AlBN$_{2}$ [P3m1], uniaxial strain ε = -2% along [11$\bar{2}$0] by DFT (PBE) -> calculated direct band gap 4.920 eV
lithium metaborate (LiBO$_{2}$) [P2$_{1}$/c] by DFT (PBE) (remark: doubtful) -> direction-averaged hole mass m$_{h}$ (harmonic mean) 2.177 m_e
cobalt aluminide (CoAl) [P2$_{1}$3], uniaxial strain ε = -1% along [001] by DFT (PBE) -> calculated bandgap energy 0.0 eV; vs measured: unstrained CoAl (Pm-3m): band gap = 0 eV (metallic, no gap)
Ba$_{2}$ScTaO$_{6}$ [Pmm2] by DFT (PBE) (remark: doubtful: it includes the strain energy of another functional's geometry) -> formation energy from the elements -3.2 eV atom⁻¹
Si$_{3}$C [R3m], uniaxial strain ε = -3% along [1$\bar{1}$00] by DFT-LDA -> mean atomic volume 14 Å^3/atom
ZrTa3Si4 [Pmm2] by DFT-LDA -> mean atomic volume 16 Å^3/atom
MoReSTe3 [P3m1] by rev-vdW-DF2 -> density of states within about 0.2 eV of the Fermi energy 0.594 states/eV per atom
LaLuAl2O6 [I-42m], at 3 GPa by DFT (PBE) -> lowest zone-center optical phonon frequency (negative if imaginary) -149.8 cm^-1
GaAl$_{2}$PAs$_{2}$ [P3m1], +0.75% biaxial strain parallel to (0001) by GW (G0W0@PBE) -> calculated bandgap energy 1.7 eV
NaLaSn$_{2}$O$_{6}$ [Fm$\bar{3}$m] by DFT (PBEsol) -> mean atomic volume 13 Å^3/atom
NbMoCo6 [P-6m2], -2.25% uniaxial strain along [0001] by DFT (PBE) (remark: doubtful) -> net magnetic moment μ 0.2 μB per atom
MoSnTe$_{4}$ [P$\bar{6}$m2] by TPSS -> density of states within about 0.2 eV of the Fermi energy 0.392 states/eV per atom
Hf$_{2}$HgN$_{2}$ [P4mm] by PET-OMAD-S (machine-learned potential) -> formation energy from the elements -0.9 eV atom⁻¹
HfZrC$_{2}$ [P4/mmm] by DFT-LDA -> density of states within about 0.2 eV of the Fermi energy 0.142 states/eV per atom
Zn$_{2}$CdSe$_{3}$ [Cmc2$_{1}$] by DFT-LDA -> direction-averaged hole mass m$_{h}$ (harmonic mean) 0.199 m_e
TiF3 [Pm-3m] by PW91 -> net magnetic moment μ 0.3 μB per atom